(013) Y₂Zn surface (space group Pnma) by DFT-r2SCAN → work function 3.4 eV
(010) TaNb₂Re₃ surface (space group Cmmm) by DFT-r2SCAN → work function 4.7 eV
(213) V₂Ru surface (space group I4/mmm) by DFT-r2SCAN → work function 4.2 eV
(112̄0) Ga₃P₆N₁₃ surface (space group R3m) by DFT-r2SCAN → work function 7.1 eV